## a 6-atom Cu cluster on Si(100)-(2×1), with one H on each dimer atom, lowest form found, unreacted with the surface
r2SCAN+rVV10 results
remark: this method missed its lab check; an atom lies within the surface; includes the cost of raising sunken adatoms to the surface; rests on an intact structure that is metastable against reacting with the surface; the flat form isn't level
cluster binding energy per atom vs. separated adatoms on the surface (positive = bound): 0.64 eV
binding energy of one atom to the rest of the adsorbed cluster, relative to an isolated adatom (positive if bound): 0.84 eV

## Rh_4 on clean α-Al2O3(0001), lowest form found, unreacted with the surface
DFT (PBEsol) results
remark: the same calculation in r2SCAN+rVV10 missed its lab check; the flat form isn't level
cluster binding energy per atom vs. separated adatoms on the surface (positive = bound): 1.74 eV
binding energy of one atom to the rest of the adsorbed cluster, relative to an isolated adatom (positive if bound): 3.21 eV
E_form per atom (vs. bulk metal): 2.47 eV
cohesive energy per atom of the adsorbed cluster, including its bonding to the surface, vs. free atoms (positive = bound): 4.21 eV
reaction energy for dissociation into adsorbed fragments of 2 and 2 atoms: 3.74 eV